Simulation summary

Crystal & Space group & Case & Theory & Remark & Result \\
\hline
CrHfCN & I-4m2 & - & HSE06 & - & calculated band gap 0.0 eV \\
K4In4Po3Te & Cm & - & r2SCAN & - & volume 39 Å³/atom \\
TiCuSi & P63/mmc & - & HSE12s & - & volume 14 Å³/atom \\
RhAuCu4 & Pmmm & +3% biaxial strain in the (001) plane & PET-OMAD-S (machine-learned potential) & - & volume 13 Å³/atom \\
Mg2HfBiO6 & R3 & - & r2SCAN & doubtful: the average over energy may be far from the value at the Fermi level itself, and can even change the other way & density of states within about 0.2 eV of the Fermi level 0.484 states/eV per atom \\
RbIn2TiCl6 & R3 & - & HSE12s & - & magnetic moment 0.1 μB/atom \\
Ag2MnSiSSe3 & Cm & - & HSE06 & - & electron effective mass 0.24 m_e \\
ErNiO3 & Pnma & - & PBE+U & - & lattice constant a 5.636 Å; lattice constant b 7.395 Å; lattice constant c 5.170 Å \\
Ba4Mg3Cu & P4/mmm & - & r2SCAN+SOC & - & formation energy 0.0 eV/atom \\
TiSe5 & Cmcm & - & mBEEF & doubtful: it includes the strain energy of another functional's geometry & formation energy -0.5 eV/atom \\
HgInTeI & P3m1 & - & rVV10 & - & volume 38 Å³/atom \\
cadmium selenate (CdSeO4) & Cmcm & - & GW (G0W0@r2SCAN) & - & calculated smallest direct gap 4.904 eV \\
BiSbTe3 & - & sheet, +4% uniaxial strain along a shortest lattice vector & HSEsol & - & calculated band gap 0.9 eV \\
CaAgTeBr & R-3m & - & r2SCAN & - & electron effective mass 0.29 m_e \\
BaCoBi2 & Cmcm & antiferromagnetic order between adjacent (100) planes & r2SCAN & doubtful: the run may have ended in a false, metastable or unconverged electronic or spin state & density of states within about 0.4 eV of the Fermi level 0.718 states/eV per atom; largest spin moment on one atom 1.518 μB; energy relative to the ferromagnetic start 75.99 meV per Co atom \\
Cs3RbIr2Cl2Br10 & Pmm2 & at 8 gigapascals & BEEF-vdW & doubtful: the smearing may have much effect on the result & magnetic moment 0.1 μB/atom \\